Computed values

* adsorbate-free α-Al₂O₃(0001), ordered monolayer of the carboxylic acid C3H6O2 (R-COOH → RCOO* + H*, R = ethyl, H* on a surface anion), coverage 5.11 molecules nm⁻², 1 per surface cell: rev-vdW-DF2 mean number of bonds to the surface 1 per molecule, bond length from the molecule's O to the surface's Al 1.79 Å
* unmodified copper (111), ordered monolayer of the phosphonic acid C6H7O3P (R-PO(OH)2 → RPO3H* + ½ H2, R = phenyl), coverage 4.55 molecules nm⁻², 2 per surface cell: rev-vdW-DF2 mean number of bonds to the surface 2 per molecule, mean bond length from the molecule's O to the surface's Cu 2.02 Å
* unmodified HfO₂(001) in the monoclinic phase, ordered monolayer of the thiol C2H6S (R-SH → RS* + H*, R = ethyl, H* on a surface anion), coverage 2.53 molecules nm⁻², 2 per surface cell: rev-vdW-DF2 mean number of bonds to the surface 2 per molecule, mean bond length from the molecule's S to the surface's Hf 2.71 Å